Calculated properties

amorphous SiO2 with 4.1 OH per nm², MoOF4 adsorbed, 1.45 nm² cell
functional: transition-state theory on HSE06-D3(BJ)//r2SCAN+rVV10
remark: not checked against measurements; one patch of a glass that a learned potential made; the slab has a lower form
activation energy for molecular desorption from the Arrhenius equation at 250 °C: 0.89 eV
log10(k_des/s⁻¹) for molecular desorption at 150 °C: 6.8
log10(k_des/s⁻¹) for molecular desorption at 250 °C: 8.8
log10(k_des/s⁻¹) for molecular desorption at 350 °C: 10.2
log10(k_des/s⁻¹) for molecular desorption at 450 °C: 11.1

clean (110) facet of Mo, HfCl4 adsorbed on a full inhibitor layer of aniline (bound by aniline → C6H6N* + ½ H2; 2.6 per nm²), in-plane cell area 1.54 nm²
functional: transition-state theory on rev-vdW-DF2//r2SCAN+rVV10
remark: not checked against measurements; with estimated vibrations
activation energy for molecular desorption from the Arrhenius equation at 250 °C: 0.42 eV
log10(k_des/s⁻¹) for molecular desorption at 150 °C: 12.0
log10(k_des/s⁻¹) for molecular desorption at 250 °C: 13.0

bare W(110), MoOCl4 adsorbed on a full inhibitor layer of butanal (bound by butanal → C4H7O* + ½ H2; 4.0 per nm²), less one molecule per cell,, 1.48 nm² cell
functional: transition-state theory on optB88-vdW//r2SCAN+rVV10
remark: not checked against measurements; with estimated vibrations
activation energy for molecular desorption from the Arrhenius equation at 400 °C: 3.42 eV
log10(k_des/s⁻¹) for molecular desorption at 250 °C: -15.1
log10(k_des/s⁻¹) for molecular desorption at 400 °C: -7.7
log10(k_des/s⁻¹) for molecular desorption at 550 °C: -3.0

bare Ru(0001), (cyclopentadienyl)tris(dimethylamido)hafnium adsorbed on a full inhibitor layer of iodoethane (bound by EtI → C2H4* + I* + ½ H2; 2.5 per nm²), 1.57 nm² cell
functional: transition-state theory on rev-vdW-DF2//r2SCAN+rVV10
remark: not checked against measurements; with estimated vibrations
activation energy for molecular desorption from the Arrhenius equation at 250 °C: 0.63 eV
log10(k_des/s⁻¹) for molecular desorption at 150 °C: 11.5
log10(k_des/s⁻¹) for molecular desorption at 250 °C: 13.0

a-HfO₂ (6.7 OH/nm²), tetrakis(tert-butoxo)hafnium adsorbed on a full inhibitor layer of trimethoxy(propyl)silane (bound by Si(nPr)(OMe)3 + H* → SiC5H13O2* + CH4O; 2.5 per nm²), less one molecule per cell,, in-plane cell area 1.19 nm²
functional: transition-state theory on rev-vdW-DF2//r2SCAN+rVV10
remark: not checked against measurements; crowded by its periodic images; one patch of a glass that a learned potential made; with estimated vibrations
activation energy for molecular desorption from the Arrhenius equation at 250 °C: 0.91 eV
log10(k_des/s⁻¹) for molecular desorption at 150 °C: 10.0
log10(k_des/s⁻¹) for molecular desorption at 250 °C: 12.1

amorphous Si₃N₄ with 4.3 NH₂ and 4.3 NH per 100 Å² of surface, dicarbonyl(cyclopentadienyl)(ethyl)ruthenium adsorbed on a full inhibitor layer of acetic acid (bound by AcOH + NH2* → C2H3O2* + NH3; 4.3 per nm²), in-plane cell area 1.16 nm²
functional: transition-state theory on HSE06-D3(BJ)//r2SCAN+rVV10
remark: not checked against measurements; one patch of a glass that a learned potential made; the slab has a lower form; with estimated vibrations
activation energy for molecular desorption from the Arrhenius equation at 250 °C: 0.72 eV
log10(k_des/s⁻¹) for molecular desorption at 150 °C: 9.3
log10(k_des/s⁻¹) for molecular desorption at 250 °C: 11.0
log10(k_des/s⁻¹) for molecular desorption at 350 °C: 12.1

clean (111) facet of Cu, 1-hexene adsorbed, in-plane cell area 0.88 nm²
functional: transition-state theory on optB88-vdW//r2SCAN+rVV10
remark: not checked against measurements
activation energy for molecular desorption from the Arrhenius equation at 250 °C: 0.69 eV
log10(k_des/s⁻¹) for molecular desorption at 150 °C: 9.2
log10(k_des/s⁻¹) for molecular desorption at 250 °C: 10.8
log10(k_des/s⁻¹) for molecular desorption at 350 °C: 11.9
log10(k_des/s⁻¹) for molecular desorption at 450 °C: 12.6

a-Ta₂O₅ (4.7 OH/nm²), H2O adsorbed on a full inhibitor layer of aniline (bound by aniline + OH* → C6H6N* + H2O; 3.9 per nm²), in-plane cell area 1.27 nm²
functional: transition-state theory on rev-vdW-DF2//r2SCAN+rVV10
remark: r2SCAN+rVV10 missed its lab check on layers' densities and losses; one patch of a glass that a learned potential made; the slab has a lower form
activation energy for molecular desorption from the Arrhenius equation at 250 °C: 0.68 eV
log10(k_des/s⁻¹) for molecular desorption at 150 °C: 8.0
log10(k_des/s⁻¹) for molecular desorption at 250 °C: 9.6
log10(k_des/s⁻¹) for molecular desorption at 350 °C: 10.6
log10(k_des/s⁻¹) for molecular desorption at 450 °C: 11.3

disordered RuO2 layer on Ru(0001), with 3.8 OH per nm² (a model of ruthenium's native oxide), tricarbonyl(trimethylenemethane)ruthenium adsorbed on a full inhibitor layer of butanethiol (bound by BuSH + OH* → C4H9S* + H2O; 3.8 per nm²), less one molecule per cell,, 1.57 nm² cell
functional: transition-state theory on optB88-vdW//r2SCAN+rVV10
remark: not checked against measurements; its electronic state is in doubt; one patch of a glass that a learned potential made; the reference layer relaxed to a lower form; with estimated vibrations
activation energy for molecular desorption from the Arrhenius equation at 250 °C: 0.61 eV
log10(k_des/s⁻¹) for molecular desorption at 150 °C: 10.2
log10(k_des/s⁻¹) for molecular desorption at 250 °C: 11.7
log10(k_des/s⁻¹) for molecular desorption at 350 °C: 12.6

a-Al₂O₃ (7.2 OH/nm²), tetrakis(dimethylamido)titanium adsorbed, in-plane cell area 1.11 nm²
functional: transition-state theory on ωB97M-V//r2SCAN+rVV10
remark: not checked against measurements; one patch of a glass that a learned potential made; the slab has a lower form
activation energy for molecular desorption from the Arrhenius equation at 250 °C: 1.54 eV
log10(k_des/s⁻¹) for molecular desorption at 150 °C: 4.0
log10(k_des/s⁻¹) for molecular desorption at 250 °C: 7.5
log10(k_des/s⁻¹) for molecular desorption at 350 °C: 9.9
log10(k_des/s⁻¹) for molecular desorption at 450 °C: 11.6

bare TiN(100), pinacolborane adsorbed, 1.16 nm² cell
functional: transition-state theory on rev-vdW-DF2//r2SCAN+rVV10
remark: not checked against measurements
activation energy for molecular desorption from the Arrhenius equation at 250 °C: 1.38 eV
log10(k_des/s⁻¹) for molecular desorption at 150 °C: 1.9
log10(k_des/s⁻¹) for molecular desorption at 250 °C: 5.1
log10(k_des/s⁻¹) for molecular desorption at 350 °C: 7.2
log10(k_des/s⁻¹) for molecular desorption at 450 °C: 8.7

Cu2O(100) with 5.6 bridging OH per nm² (a model of copper's native oxide), tricarbonyl(trimethylenemethane)ruthenium adsorbed, 1.43 nm² cell
functional: transition-state theory on r2SCAN+rVV10
remark: not checked against measurements
activation energy for molecular desorption from the Arrhenius equation at 250 °C: 0.61 eV
log10 of the attempt frequency for molecular desorption in s⁻¹ at 250 °C: 16.9
log10(k_des/s⁻¹) for molecular desorption at 150 °C: 9.7
log10(k_des/s⁻¹) for molecular desorption at 250 °C: 11.1
log10(k_des/s⁻¹) for molecular desorption at 350 °C: 12.0
log10(k_des/s⁻¹) for molecular desorption at 450 °C: 12.7